bulk InAs (F-43m) in which 3.12% of the indium sites are occupied by titanium (impurity density 5.6×10²⁰ cm⁻³), periodic array of neutral dopants, undoped r2SCAN+rVV10 lattice, site symmetry -42m, no SOC; LAK on r2SCAN geometries (remark: not checked against measurements; another form is close in energy, and other methods may prefer it; one dopant per cell can't show mixed charge states); free-carrier-to-dopant ratio n_free/N_dop (carriers in host bands) 0.00
c-BN:Si (F-43m) with Si_N on 1.56% of N sites, 1.3×10²¹ cm⁻³, neutral dopant in a 3m configuration, repeated periodically, cell clamped at the dopant-free r2SCAN lattice, SO coupling ignored; LAK on r2SCAN geometries (remark: not checked against measurements; another form is close in energy, and other methods may prefer it; one dopant per cell can't show mixed charge states); free-carrier-to-dopant ratio n_free/N_dop (carriers in host bands) 0.00
MgZnO2 (space group 26, Pmc2₁) with an Ge concentration of 6.6×10²⁰ cm⁻³ on Zn sites (3.12% of them), chemically ordered alloy, neutral supercell dopants, host r2SCAN lattice constants, m site symmetry, SOC neglected; LAK on r2SCAN geometries (remark: not checked against measurements; another form is close in energy, and other methods may prefer it; one dopant per cell can't show mixed charge states); free-carrier-to-dopant ratio n_free/N_dop (carriers in host bands) 0.00
MgZnO2 (Pmc21) with Mo on 12.5% of the Zn sites (2.6×10²¹ cm⁻³), ordered alloy, periodic array of neutral dopants, at the undoped r2SCAN lattice, site symmetry m, no spin-orbit coupling; HSE06 on r2SCAN geometries (remark: not checked against measurements; the host is distorted throughout the cell; another form is close in energy, and other methods may prefer it; one dopant per cell can't show mixed charge states); free-carrier-to-dopant ratio n_free/N_dop (carriers in host bands) 0.00
MgZnO2 (Pmc21) with Sn on 6.25% of the Mg sites (1.3×10²¹ cm⁻³), ordered alloy, periodic array of neutral dopants, at the undoped r2SCAN lattice, no spin-orbit coupling; TASK on r2SCAN geometries (remark: not checked against measurements; one dopant per cell can't show mixed charge states); free-carrier-to-dopant ratio n_free/N_dop (carriers in host bands) 0.00
Zn2SnO4 (P4122) with Si on 12.5% of the Zn sites (3.1×10²¹ cm⁻³), periodic array of neutral dopants, site beside 4 O, at the undoped r2SCAN lattice, site symmetry 1, no spin-orbit coupling; TASK on r2SCAN geometries (remark: not checked against measurements; the host is distorted throughout the cell; one dopant per cell can't show mixed charge states); free-carrier-to-dopant ratio n_free/N_dop (carriers in host bands) 0.00